DFT results

| crystal | space group | functional | result |
|---|---|---|---|
| Rb2Zn3BeF12 | R-3m | r²SCAN | site moments (Zn) 0.21 μB |
| Cs3Ba2US6 | C2/m | r2SCAN+rVV10 | site moments (U) 1.21 μB |